DFT results

GaIrSrBa(11-20) surface [R3m, rhombohedral], d_slab = 6.5 Å / r2SCAN+SOC / near-Fermi-level density of states (DOS, window half-width ≈ 0.2 eV) 0.770 states/eV per atom
V₄N₃, (100) slab, ≈8 Å thick, V → Fe substitution at the outermost V sites / PBEsol / near-Fermi-level density of states (DOS, window half-width ≈ 0.2 eV) 0.752 states/eV per atom / spin polarization ratio near the Fermi energy -27.15 % / largest local magnetic moment (spin contribution) 2.258 Bohr magnetons
BiIn₂Ti₅(100) surface [I4/mmm, tetragonal], d_slab = 8.4 Å / LDA / near-Fermi-level density of states (DOS, window half-width ≈ 0.2 eV) 1.191 states/eV per atom
GaNi₂Mg(110) surface [P4/mmm, tetragonal], d_slab = 6.2 Å / r2SCAN (remark: doubtful) / near-Fermi-level density of states (DOS, window half-width ≈ 0.2 eV) 0.695 states/eV per atom
ZnLaCa(100) surface [I4mm, tetragonal], d_slab = 9.0 Å / r2SCAN+SOC / near-Fermi-level density of states (DOS, window half-width ≈ 0.2 eV) 1.117 states/eV per atom
InCuBa₃(110) surface [C2/m, monoclinic], d_slab = 8.4 Å / HSEsol / near-Fermi-level density of states (DOS, window half-width ≈ 0.2 eV) 0.816 states/eV per atom
Pt2Zn4AlSi [P-6m2], (11-20) surface, 4.2 Å film / EV93 / near-Fermi-level density of states (DOS, window half-width ≈ 0.2 eV) 0.445 states/eV per atom
Ti2NbC2N [I4mm], (100) surface, 9.2 Å film / r2SCAN+rVV10 / near-Fermi-level density of states (DOS, window half-width ≈ 0.2 eV) 0.370 states/eV per atom
AgAuTiMg(110) surface [F-43m, cubic], d_slab = 6.8 Å / PBEsol / near-Fermi-level density of states (DOS, window half-width ≈ 0.2 eV) 1.055 states/eV per atom
CuHfGe₂(100) surface [P4/nmm, tetragonal], d_slab = 3.8 Å / r2SCAN+SOC / near-Fermi-level density of states (DOS, window half-width ≈ 0.2 eV) 0.409 states/eV per atom
PtAu4Ag4 [I4/mmm] / PBEsol / near-Fermi-level density of states (DOS, window half-width ≈ 0.2 eV) 0.276 states/eV per atom / modulus of rigidity (Hill average) 35.42 GPa / Hill-averaged Young's modulus 98.90 GPa / elastic tensor component C11 233.0 GPa / elastic tensor component C12 107.7 GPa / elastic tensor component C13 139.9 GPa
Pd₂YGe₂ [I4/mmm, tetragonal] / r2SCAN+SOC / near-Fermi-level density of states (DOS, window half-width ≈ 0.2 eV) 0.480 states/eV per atom
Hf4ZrFe5 [P4/mmm], (101) surface, 9.1 Å film / PBEsol / near-Fermi-level density of states (DOS, window half-width ≈ 0.2 eV) 0.739 states/eV per atom
PdFeSb₄(010) surface [P2₁/c, monoclinic], d_slab = 12.7 Å / r2SCAN+rVV10 / near-Fermi-level density of states (DOS, window half-width ≈ 0.2 eV) 0.375 states/eV per atom
Ta2NbC3 [Cmcm], (001) surface, 4.4 Å film / r2SCAN / near-Fermi-level density of states (DOS, window half-width ≈ 0.2 eV) 0.325 states/eV per atom
Ga₅CuPd₆(001) surface [P2/m, monoclinic], d_slab = 12.3 Å / HSE06 / near-Fermi-level density of states (DOS, window half-width ≈ 0.2 eV) 0.346 states/eV per atom